1. CsInS$_{2}$ in I4/mcm: TASK CBM effective mass 0.45 m_0
2. Ag$_{2}$AuGaF$_{6}$ in C2/m: DFT-LDA (remark: doubtful) hole effective mass m$_{h}$* harmonically averaged over directions 1.779 m_0
3. Ba2YSbO6 in R-3: WC (remark: doubtful) hole effective mass m$_{h}$* harmonically averaged over directions 1.341 m_0
4. WSi$_{2}$ in Fmmm: vdW-DF3-opt1 calculated E$_{g}$ 0.00 eV [measured: WSi2 (hexagonal, P6222): band gap 0.4 eV (film, resistivity vs temperature)]
5. CrSnO2 in P63/mmc, +0.75% biaxial strain in the (11-20) plane: HISS magnetic moment per atom 0.74 Bohr magnetons per atom
6. Y$_{2}$Rh$_{3}$Ge in R-3m: MS2 (remark: doubtful: it includes the strain energy of another functional's geometry) formation enthalpy -0.90 eV per atom
7. Pb$_{2}$CaSnTe$_{4}$ in P2/m: DFT (r2SCAN) calculated direct band gap 0.811 eV
8. CaSc$_{2}$SnO$_{6}$ in R3: MACE-MPA-0 (machine-learned potential) lowest zone-center optical phonon frequency (negative if imaginary) 164.4 cm-1
9. GaAlSe$_{3}$ in Cc: PET-OMAD-S (machine-learned potential) incompressibility 31 GPa
10. IrSnSe$_{4}$ in C2/m, biaxially strained by +0.8% in the (100) plane: DFT (r2SCAN) calculated E$_{g}$ 0.00 eV
11. Ga$_{2}$TaAsO$_{8}$ in Cmmm: r²SCAN+D3(BJ) calculated direct band gap 1.863 eV
12. FeMn in Pm-3m: HSE12 (remark: doubtful; without LO-TO splitting) ω$_{max}$(Γ) 238 cm-1
13. Sr$_{2}$LaNbO$_{6}$ in R-3: hybrid DFT (HSE06) calculated E$_{g}$ 4.76 eV
14. PbGe$_{13}$ in I-4m2: hybrid DFT (HSE06) (remark: doubtful: it includes the strain energy of another functional's geometry) formation enthalpy 0.07 eV per atom
15. ordered Hf$_{0.2}$Zr$_{0.8}$ in Immm, biaxially strained by -2% in the (010) plane: r²SCAN+SOC mean atomic volume 22.3 Å3/atom
16. PtPdIn in C2/m: r²SCAN+SOC formation enthalpy -0.50 eV per atom
17. ScZrGa in P4/nmm: DFT (r2SCAN) theoretical density 5.532 g/cc, average nearest-neighbor distance 2.917 Å, cell length a 3.150 Å, c lattice constant 12.46 Å, average distance from the Ga site to its 12 nearest neighbors 3.001 Å
18. Ti$_{6}$GaSi in Pm-3: PET-OMat-S (machine-learned potential) formation enthalpy -0.38 eV per atom
19. Sc$_{6}$B$_{2}$InSn in Fm-3m: DFT-LDA mean atomic volume 19.0 Å3/atom
20. Bi$_{2}$Se$_{3}$ in P2$_{1}$/m: DFT (r2SCAN) (remark: without LO-TO splitting) ω$_{max}$(Γ) 176 cm-1 [measured: Bi2Se3 (R-3m): highest zone-centre phonon 180 cm⁻¹ (bulk A1g(2) mode, cooled in He-flow cryostat, Raman scattering)]
21. Ag$_{2}$Si in R-3m: r²SCAN+rVV10 mean density of states in a window of roughly ±0.2 eV centred on E$_{F}$ 0.225 states/eV per atom
22. Ga3AlP2Sb2 in Pmm2: DFT-LDA incompressibility 70 GPa
23. Pt$_{3}$Al in Pm-3m, ε_[111] = -2.25%, uniaxial: DFT (r2SCAN) lowest zone-center optical phonon frequency (negative if imaginary) 94.23 cm-1
24. Na$_{2}$AgAsO$_{4}$ in I-4: DFT (r2SCAN) hole effective mass m$_{h}$* harmonically averaged over directions 2.487 m_0
25. zinc-blende MgSe in F-43m: DFT-LDA calculated E$_{g}$ 2.56 eV [measured: band gap 4.05 eV (zinc blende, 300 K)]
26. TlPbGaH$_{6}$ in P3m1: r²SCANh mean atomic volume 14.0 Å3/atom
27. LaMg2Zn2 in I4/mmm: DFT-LDA (remark: doubtful: it includes the strain energy of another functional's geometry) formation enthalpy -0.19 eV per atom
28. TiReSi in P-62m: DFT-LDA mean density of states in a window of roughly ±0.2 eV centred on E$_{F}$ 0.259 states/eV per atom
29. CdAs$_{2}$ in I4$_{1}$22, biaxially strained by -1.5% in the (110) plane: hybrid DFT (HSE06) mean atomic volume 25.0 Å3/atom
30. MoNb$_{6}$Pd in I4/mmm: PET-MAD-S 1.6 (machine-learned potential) incompressibility 148 GPa
31. ordered Mg$_{0.5}$Cd$_{0.5}$Cu$_{2}$O$_{3}$ in Pmm2: DFT (PBEsol) (remark: doubtful) c lattice constant 3.334 Å, average nearest-neighbor distance 1.929 Å
32. Al$_{3}$As$_{2}$Sb in P3m1: DFT (PBEsol) second-order elastic constant C$_{13}$ 34.36 GPa, second-order elastic constant C$_{33}$ 127.1 GPa, second-order elastic constant C$_{44}$ 30.64 GPa, polycrystalline Poisson's ratio ν (Hill average) 0.269, empirically estimated Vickers hardness 5.288 GPa, polycrystalline P-wave velocity 5.316 km/s